First-principles data

According to r²SCAN, Ag2Mg5Y (No. 71) has a plasma frequency ωp of 5.14 eV, an rms Fermi velocity ⟨v_F²⟩^(1/2) of 6.90 ×10⁵ m/s, a ρλ of 13.5 ×10⁻¹⁶ Ω m², a lowest plasma frequency ωp of 5.01 eV, a largest principal plasma frequency of 5.37 eV and a ρλ along the most favorable axis of 12.4 ×10⁻¹⁶ Ω m².

According to r²SCAN, orthorhombic inverse perovskite Ca3GeO (No. 62) has a main component Vzz of the EFG tensor at Ge of -1.71 ×10²¹ V/m², a quadrupole asymmetry parameter for germanium of 0.80, a Ge NQCC (absolute value) of 8.10 MHz, a highest Ge NQR frequency of 1.28 MHz, a main component Vzz of the EFG tensor at O of 0.062 ×10²¹ V/m² and a quadrupole asymmetry parameter for oxygen of 0.87.

At the r²SCAN level, Pt2RuNbTa2 (No. 51) shows a NN Ta–Ru separation of 2.67 angstrom, a NN Nb–Ru separation of 2.79 angstrom and a NN Ta–Pt separation of 2.82 angstrom.

According to r²SCAN+U, VP4O12 (C2/c) has a NN P–O separation of 1.45 angstrom and a NN V–O separation of 1.84 angstrom.